Simulation summary

We ran r2SCAN with the coupling to phonons on Er3Ni2Ga4 (P-6) and found that its Sommerfeld coefficient γ (r2SCAN, SOC-corrected where applicable) is 12.75 mJ/(mol K²). We ran DFT-r2SCAN on GdS2 (P21/c) and found that its net magnetization is 0.00 μ_B/atom. When La5Te4I (R-3m) is calculated with r2SCAN+rVV10, harmonic, the min. cell-doubling phonon freq. (r2SCAN, imaginary as negative) is -20 1/cm, the r2SCAN wavenumber of the highest optical mode at Γ excluding the non-analytical term is 153 1/cm, the lowest Γ-point optical phonon frequency (r2SCAN, negative if imaginary) is 45 1/cm, the highest frequency in the r²SCAN phonon dispersion is 153 1/cm and the softest unstable phonon frequency calculated with the r2SCAN functional (negative, or 0 if there is none) is -20 1/cm. When Hf3C2O (C2/m) is calculated with G0W0 from r2SCAN, the G0W0 electron lifetime at 2 eV is 7.9 fs, the electron IMFP at 2 eV (G0W0) is 4.0 nm, the electron IMFP at 5 eV (G0W0) is 0.7 nm, the quasihole lifetime at 2 eV from one-shot GW is 10.2 fs and the hole IMFP at 2 eV (G0W0) is 5.4 nm. We ran DFT-HSE06 on KGe2N3 (Cmc21) and found that its calculated E_gap is 3.29 eV. We ran DFT-HSE06 on Y3WO7 (C2221) and found that its calculated E_gap is 1.34 eV. When Zr3Fe2Si3 (Cmcm) is calculated with DFT-r2SCAN, the shear modulus is 95 GPa and the Young's modulus E is 234 GPa. We ran r2SCAN+rVV10 on the (110) surface of Sc3AuO (Imma) and found that its surface energy per unit area is 1.91 J/m².